Calculated properties

At the r2SCAN+rVV10 level, LiCa2BiO (P4/mmm) shows a ΔHf of -1.83 eV atom⁻¹.
According to DFT (r2SCAN), HfCo2 (P63/mmc) has a modulus of rigidity of 43 GPa and a Young's modulus of elasticity of 119 GPa.
At the DFT (r2SCAN) level, Sr₂SbF (Cmce) shows a density ρ of 4.33 g/cc, an energy relative to the most stable decomposition products of 102 meV per atom and a cohesive energy (E_coh) of 4.05 eV atom⁻¹.
According to hybrid DFT (HSE06), Mn₃AgAsTe₂ (Imm2) has a calculated energy band gap of 0.95 eV.
At the r2SCAN+rVV10 level, Al₂GeTe (I4̄2d) shows a density ρ of 3.98 g/cc, an energy relative to the most stable decomposition products of -1 meV per atom and a cohesive energy (E_coh) of 3.76 eV atom⁻¹.
According to DFT (r2SCAN), Zr₃PtB₃ (Cmcm) has an atomic volume of 13.5 Å3/atom.
According to PBEsol+DMFT at 600 K, paramagnetic, 3R-silver nickelate has a DFT+DMFT mass enhancement factor of 3.48, an electronic specific heat coefficient γ per formula unit from dynamical mean-field theory of 33.2 mJ/(mol K²), a largest instantaneous local magnetic moment along one axis from DMFT of 1.56 Bohr magnetons, a maximum persistent local moment μ_loc (one Cartesian component, paramagnetic DMFT) of 1.12 Bohr magnetons and a paramagnetic DMFT band gap of 0.0 eV.
At the DFT (r2SCAN) level, ZnRh₂O₅ (Pmn2₁) shows a ΔHf of -1.08 eV atom⁻¹.
At the DFT (r2SCAN) level, YScMnNiIr (P2₁/m) shows a ΔHf of -0.60 eV atom⁻¹.
At the r2SCAN+U level, MnFe₃Sc₄O₁₂ (P31m) shows an atomic volume of 11.1 Å3/atom.
At the DFT (r2SCAN) level, YTiN₂ (Pnma) shows a density ρ of 5.68 g/cc, an energy relative to the most stable decomposition products of 80 meV per atom, a cohesive energy (E_coh) of 6.47 eV atom⁻¹ and a DOS at the Fermi level of 0.29 per eV per atom.
According to DFT (r2SCAN), Ce₂MnSe₄ (P2₁) (remark: the magnetic order is undecided) has a magnetic moment per atom of 0.14 μB per atom.
According to G0W0@r2SCAN (with r2SCAN's spin-orbit coupling added), Ca₄As₂Te (I4̄2d) has a calculated smallest direct gap from G0W0 with spin-orbit coupling of 2.82 eV and a calculated Eg,dir − Eg (G0W0+SOC) of 0.14 eV.
According to r2SCAN+U, GeRuO4 (P21/c) has a ΔHf of -1.51 eV atom⁻¹.
At the DFT (r2SCAN) level, LiZrCo₄ (F4̄3m) shows a ΔHf of -0.09 eV atom⁻¹.
According to DFT (r2SCAN), BeMnSiO₄(OH) (P2₁/c) has an atomic volume of 9.4 Å3/atom.